{"compound": "free-standing (001) slab of polar orthorhombic (Pca21) HfO₂ with 6 cation layers", "system": "polar axis c, 1×2 cell, with 2 × (OH⁻ added on the positive face and H⁺ added on the negative face), doped with 1 Nb for Hf and 1 N for O per 52 Å² cell, dopants in the outermost cation layer at the polarization's positive face", "method": "r²SCAN on r²SCAN+rVV10 geometries", "remark": "not checked against measurements; includes a lasting rearrangement of the host", "solution energy (taking up monoclinic NbON and giving off monoclinic HfO2) [eV per Nb]": -0.715}